Calculated properties

Q: What does optB88-vdW//r2SCAN+rVV10 give for the reaction SiH2(NEt2)2 → SiH(NEt2)2* + H* (SiH2(NEt2)2 = bis(diethylamino)silane) at a full inhibitor layer of (dimethylamino)trimethylsilane (bound by SiMe3(NMe2) → SiC5H14N* + ½ H2; 1.9 per nm²) on bare ruthenium(0001) (1.57 nm² cell) (remark: not checked against measurements; the inhibitors move aside, over an unknown barrier; the top may be a constrained point on the way into the layer)?
A: The transition-state energy referenced to the reactants at infinite separation is -0.30 eV.

Task: estimate the optB88-vdW//r2SCAN+rVV10 result for the reaction [CH3S]* + Mo(CO)6 → [CH3S]Mo(CO)5* + CO at a full inhibitor layer of methanethiol (bound by MeSH + OH* → CH3S* + H2O; 4.5 per nm²) on amorphous Al₂O₃ surface bearing 7.2 OH groups per nm² (1.11 nm² cell) (remark: not checked against measurements; one patch of a glass that a learned potential made; the slab has a lower form).
Answer: transition-state energy referenced to the reactants at infinite separation 0.42 eV, barrier height measured from the adsorbed state 1.24 eV, energy change of reaction from isolated reactants to adsorbed products 0.16 eV and reaction energy from the separated reactants to the separated products 0.17 eV

Q: What does HSE06-D3(BJ)//r2SCAN+rVV10 give for the reaction N-H* + Hf(NMe2)4 → N-Hf(NMe2)3* + HNMe2 (Hf(NMe2)4 = tetrakis(dimethylamido)hafnium) at a full inhibitor layer of acetylacetone (enol) (bound by Hacac + NH2* → C5H7O2* + NH3; 3.4 per nm²) on amorphous Si3N4 with 4.3 NH2 and 4.3 NH per nm² (1.16 nm² cell) (remark: not checked against measurements; from a constrained structure, not a true saddle; its edge-sharing tetrahedra may be unusually reactive; one patch of a glass that a learned potential made; the slab has a lower form)?
A: The transition-state energy referenced to the reactants at infinite separation is 5.07 eV, the barrier height measured from the adsorbed state is 6.00 eV and the ETS(inhibited) − ETS(uninhibited), each at its best site is 6.00 eV.

Task: estimate the rev-vdW-DF2//r2SCAN+rVV10 result for the reaction CoCp2 → C10H9Co* + H* (by C-H scission; CoCp2 = bis(cyclopentadienyl)cobalt) on bare tungsten(110) (1.13 nm² cell) (remark: r2SCAN+rVV10 missed its lab check on barriers).
Answer: transition-state energy referenced to the reactants at infinite separation -3.37 eV

Q: What does rev-vdW-DF2//r2SCAN+rVV10 give for the reaction [C5H15N2Si]* + Ru(tmm)(CO)3 → [C5H15N2Si]Ru(tmm)(CO)2* + CO (Ru(tmm)(CO)3 = tricarbonyl(trimethylenemethane)ruthenium) at a full inhibitor layer of tris(dimethylamino)(methyl)silane (bound by SiMe(NMe2)3 + H* → SiC5H15N2* + C2H7N; 1.4 per nm²) on amorphous SiO₂ surface bearing 4.1 OH groups per nm² (1.45 nm² cell) (remark: not checked against measurements; an unconfirmed saddle; one patch of a glass that a learned potential made; the slab has a lower form)?
A: The transition-state energy referenced to the reactants at infinite separation is 1.47 eV and the barrier height measured from the adsorbed state is 2.07 eV.

Task: estimate the r2SCAN+rVV10 result for the reaction [CHO2]* + Mo(CO)6 → [CHO2]Mo(CO)5* + CO at a full inhibitor layer of HCOOH (bound by HCOOH → CHO2* + ½ H2; 7.2 per nm²), less one molecule per cell, on bare Mo(110) (1.54 nm² cell) (remark: not checked against measurements).
Answer: transition-state energy referenced to the reactants at infinite separation 0.70 eV, barrier height measured from the adsorbed state 1.62 eV, energy change of reaction from isolated reactants to adsorbed products -0.75 eV and reaction energy from the separated reactants to the separated products 0.86 eV

Q: What does rev-vdW-DF2//r2SCAN+rVV10 give for the reaction ZrCl4 → ZrCl3* + Cl* at a full inhibitor layer of butanethiol (bound by BuSH → C4H9S* + ½ H2; 5.6 per nm²), less one molecule per cell, on bare TiN(100) (1.78 nm² cell) (remark: not checked against measurements; an unconfirmed saddle; the inhibitors move aside, over an unknown barrier; the reference layer relaxed to a lower form)?
A: The transition-state energy referenced to the reactants at infinite separation is 1.02 eV and the ETS(inhibited) − ETS(uninhibited), each at its best site is 2.99 eV.

Task: estimate the rev-vdW-DF2//r2SCAN+rVV10 result for the reaction O-H* + Hf(NMe2)4 → O-Hf(NMe2)3* + HNMe2 (Hf(NMe2)4 = tetrakis(dimethylamido)hafnium) at a full inhibitor layer of 3-hexyne (bound by hexyne + H* → C6H11*; 2.5 per nm²) on amorphous HfO2 with 6.7 OH per nm² (1.19 nm² cell) (remark: not checked against measurements; a surface atom is drawn up, over an unknown barrier; an unconfirmed saddle; one patch of a glass that a learned potential made; the top may be a constrained point on the way into the layer).
Answer: transition-state energy referenced to the reactants at infinite separation 1.02 eV, barrier height measured from the adsorbed state 1.69 eV and ETS(inhibited) − ETS(uninhibited), each at its best site 2.68 eV